Computed values

A Cd substitutional on Ag in ReAg2Cl6 (R-3) (with 12.5% cadmium) was studied in HSEsol, where its total spin magnetic moment of the cell equals 11 μB and its maximum site-projected spin moment equals 2.437 μB.
A neutral N vacancy (site 2 of 2) in beta-Si3N4 (P63/m) (42-atom cell) was studied in PBE+D3(BJ), where its total spin magnetic moment of the cell equals 0.999 μB and its maximum site-projected spin moment equals 0.103 μB.
Within PBEsol, a neutral missing Ge atom (site 2 of 2) in GeSi2N4 (Pm) (supercell of 28 atoms) is found to have a total spin magnetic moment of the cell of 3.99 μB and a maximum site-projected spin moment of 0.944 μB.
Within LDA, an Al substitutional on Sn in cotunnite-type SnCl2 (with 25% aluminum) is found to have a total spin magnetic moment of the cell of 1 μB and a maximum site-projected spin moment of 0.248 μB.
A neutral missing Al atom (site 3 of 4) in InAl2N3 (P3m1) (supercell of 36 atoms) was studied in PBEsol (remark: doubtful: the moment doesn't fit the electron count, so bands are partly filled on this k-mesh), where its total spin magnetic moment of the cell equals 2.662 μB and its maximum site-projected spin moment equals 0.410 μB.
Within PBEsol, Al substituting for Sn (site 2 of 3) in Ge2Sn3SiN8 (Pm) (1 in 6) (remark: doubtful: the moment doesn't fit the electron count, so bands are partly filled on this k-mesh) is found to have a total spin magnetic moment of the cell of 0.750 μB and a maximum site-projected spin moment of 0.130 μB.
Within LDA, a neutral Y-on-Ta antisite (site 2 of 2) in LaYTa2O8 (C2) (24-atom cell) is found to have a total spin magnetic moment of the cell of 2 μB and a maximum site-projected spin moment of 0.386 μB.
Within MS2, a N substitutional on O (3-fold site) in ZrO2 (Pca21) (with 12.5% nitrogen) is found to have a total spin magnetic moment of the cell of 1 μB and a maximum site-projected spin moment of 0.539 μB.
Within PBEsol, a Mn substitutional on Cu in CsCl-type CuPd (1 of 16 replaced) is found to have a total spin magnetic moment of the cell of 4.561 μB and a maximum site-projected spin moment of 3.726 μB.
Within PBE, a neutral Al vacancy (6-fold site) in theta-Al2O3 (C2/m) (30-atom cell) is found to have a total spin magnetic moment of the cell of 2.999 μB and a maximum site-projected spin moment of 0.435 μB.
Within LDA, a neutral Na-on-Ti antisite (6-fold site) in NaBiTi2O6 (R3) (30-atom cell) is found to have a total spin magnetic moment of the cell of 0.993 μB and a maximum site-projected spin moment of 0.342 μB.
A neutral Si vacancy in Ge3SiO8 (C2/m) (48-atom cell) was studied in r²SCAN+rVV10, where its total spin magnetic moment of the cell equals 4 μB and its maximum site-projected spin moment equals 0.642 μB.
An As substitutional on Se in Mg3S2Se (P-3m1) (1 of 4 replaced) was studied in HSE06 (remark: doubtful), where its total spin magnetic moment of the cell equals 0.000 μB and its maximum site-projected spin moment equals 0.000 μB.
Within PBEsol, an In substitutional on Mn in K6MnO4 (P63mc) (1 of 4 replaced) (remark: doubtful: the moment doesn't fit the electron count, so bands are partly filled on this k-mesh) is found to have a total spin magnetic moment of the cell of 14.33 μB and a maximum site-projected spin moment of 3.582 μB.
A Sb substitutional on S in ordered PbS0.5Se0.5 (P4/nmm) (1 of 8 replaced) was studied in PBEsol (remark: doubtful), where its total spin magnetic moment of the cell equals 0.246 μB and its maximum site-projected spin moment equals 0.050 μB.
A N substitutional on O (site 1 of 3) in HfGe3O8 (Cmmm) (with 6.25% nitrogen) was studied in r²SCAN, where its total spin magnetic moment of the cell equals 1 μB and its maximum site-projected spin moment equals 0.652 μB.